Task: estimate the MEAM (force field) result for MnFe3 (Cmmm).
Answer: bulk modulus 164 GPa

Q: What does PBEsol give for L12 TiCo3?
A: The bulk modulus is 105 GPa.

Q: What does SevenNet-0 (machine-learned potential) give for K2SbNbO6 (P4/mmm)?
A: The bulk modulus is 158 GPa.

Q: What does r2SCAN give for Ir3Pb2Se2 (R-3m)?
A: The bulk modulus is 94 GPa.